When BaPtSi (space group P213, no. 198) is calculated with DFT-PBEsol, the heat of formation is -0.95 eV atom⁻¹.
We ran DFT (LDA) on Fe5Co2Ni (space group Cmm2) (remark: doubtful: it includes the strain energy of another functional's geometry) and found that its heat of formation is 0.06 eV atom⁻¹.